At the ωB97M-V/SMD//B3LYP-D4 level, the intermediate in the aqueous cleavage of the In-N bond of InCl2(H2O)-NHIn(OH)2(H2O) (a cluster model of InN) by HF with H3O⁺ (3 further explicit waters, etchant at 1 mol/L, its parts already together, a path on which the metal first binds the new group; at this point: with the bond whole and a new group other than water on the metal) shows a Wiberg bond index (WBI) for the In-N bond to the departing group of 0.49, an IAO charge on the central In atom of 1.35 e, a q<sub>IAO</sub>(leaving N) of -1.00 e and a Wiberg bond index of the newly formed In–F bond of 0.38.
At the transition-state theory with Eckart tunneling on CCSD(T)//ωB97X-D3(BJ) level, the protolytic elimination of HCl from BCl<sub>2</sub>OCH<sub>3</sub> + CH<sub>3</sub>OH to form BCl(OCH<sub>3</sub>)<sub>2</sub> in the gas phase (remark: the same calculation in ωB97M-V missed its lab check on rates) shows a log10 rate constant (cm3 molecule-1 s-1, 100 °C, high-P limit) of -18.6, a log10 rate constant (cm3 molecule-1 s-1, 200 °C, high-P limit) of -17.8, a log10 rate constant (cm3 molecule-1 s-1, 300 °C, high-P limit) of -17.2 and a log10 rate constant (cm3 molecule-1 s-1, 400 °C, high-P limit) of -16.8.
At the r2SCAN level, an O atom (bonded to 2 In and 1 Ga; 1.79 Å from the defect) at interstitial H (charge +1; as a hydroxyl; nearest metals Ga at 2.4 Å, Ga at 2.4 Å, In at 2.8 Å, In at 2.9 Å and Ga at 3.0 Å) in amorphous indium-gallium oxide (1:1 In:Ga) (remark: such values missed their lab check; a learned potential made the glass; includes a lasting rearrangement of the glass) shows a ¹⁷O quadrupolar coupling constant C_Q of 4.38 MHz and an asymmetry η<sub>Q</sub> of the quadrupole coupling tensor of 0.52.
According to LAK on r²SCAN geometries, an O atom (bonded to 2 Ga and 1 Zn; 3.69 Å from the defect) at an O vacancy holding two H (charge +2; as one H on metal and a hydroxyl; the missing O was bonded to 1 In, 1 Ga and 1 Zn; nearest metals Ga at 2.0 Å, In at 2.2 Å, Zn at 2.2 Å, Ga at 3.2 Å and Ga at 3.8 Å) in amorphous In-Ga-Zn oxide (In:Ga:Zn = 1:4:1) (remark: such values missed their lab check; a learned potential made the glass) has a ¹⁷O quadrupolar coupling constant C_Q of 4.17 MHz.
At the HSE06 at r²SCAN's lattice level, the (B<sub>C</sub>–Cl<sub>C</sub>) defect complex in 4H-SiC (polytype 4H, defect charge -1, local symmetry C1) shows an average distance between the defect B atom and 4 neighboring Si atoms of 1.899 Å.
At the LC-ωPBE-D3(BJ)/SMD//B3LYP-D4 with no outer waters and a literature proton hydration energy level, [Pd(C<sub>2</sub>H<sub>7</sub>NO)(H<sub>2</sub>O)<sub>2</sub>]²⁺(aq) ⇌ [Pd(C<sub>2</sub>H<sub>6</sub>NO)(H<sub>2</sub>O)<sub>2</sub>]⁺(aq) + H⁺(aq) (ligand, in any protonation state: ethanolamine) (remark: the same calculation in ωB97M-V/SMD missed its lab check; the method's mean absolute error on like measurements is 4.1 log units) shows an acid ionization constant (pK_a) at 25 °C of 2.2.
According to rev-vdW-DF2, TaF<sub>5</sub> adsorbed on I-precovered (6.5 nm⁻²) Si-terminated TaSi<sub>2</sub>(10-12) (supercell area of 1.53 nm²) (remark: this method missed its lab check on clean surfaces; the surface itself rearranges; an adsorbed state may be short-lived; the search may have missed a lower arrangement of the layer; it binds differently on the clean surface) has a change in E<sub>ads</sub> with respect to the pristine surface (positive = less strongly bound) of 0.22 eV.
According to HISS, H interstitial near SiO<sub>2</sub> on polar-face 4H-SiC (3.1 Å into the amorphous SiO2 from interface 2, the C face, (000-1), of 4H-SiC against SiO2, bonded to 1 O at charge +1, bonded to 1 O at charge -1, Fermi level at the VBM of 4H-SiC, against H2 molecules) (remark: one site in one model; its rebonding leaves an atom further out short of a bond; not checked against measurements) has an E<sub>form</sub>(q = +1) of -1.70 eV.